DFT results

formula & space group & system & functional & remark & result \\
\hline
Al4SiGeS10 & No. 1 & - & PET-OMat-S (machine-learned potential) & without LO-TO splitting & top zone-centre optical mode 574 cm⁻¹ \\
MnMg2N3 & No. 2 & -1% uniaxial deformation along [001] & SOGGA11 & - & net magnetization 0.00 μB/atom \\
Ga3AlP4 & Cm & - & HSE06@PBE & - & computed band gap E_g 2.19 eV \\
CeCoNiSb2 & P4/nmm & - & r2SCAN & - & volume 19.1 A^3/atom \\
MnCa2SbO6 & No. 12 & - & PBEsol & not the ground state & ΔE_f -2.25 eV/atom \\
In2Mg2O5 & No. 194 & - & PBEsol & - & computed minimum vertical band gap 1.643 eV \\
TiCoPtZn & F-43m & - & PBEsol & not the ground state & net magnetization 0.24 μB/atom \\
Si2Te5 & No. 12 & - & WC & doubtful: it relaxed to a cell whose proportions differ from the given one's by over 8% & electronic DOS in a window of about ±0.2 eV centered on the Fermi energy 0.285 states/eV per atom \\
Sr2NaKCl6 & No. 146 & (10-10) biaxial strain, ε = -1.6% & PBEsol & - & strain energy 1.510 meV atom⁻¹; mean in-plane stress σ_∥ (positive = tensile) -0.421 GPa \\
4H-germanium & - & - & PBEsol0 & - & computed band gap E_g 1.08 eV \\
Ga8Mn3Hf & No. 156 & pressure: 6 GPa & r2SCAN & - & reflectance at 589 nm 63.04 %; refractive index at a wavelength of 589 nm 3.600; optical constant k at λ = 589 nm 4.219; refractive index at a wavelength of 193 nm 1.006; optical constant k at λ = 193 nm 2.767 \\
InCuSi2O6 & No. 146 & - & GW (G₀W₀@PBEsol) & - & computed band gap E_g 1.89 eV \\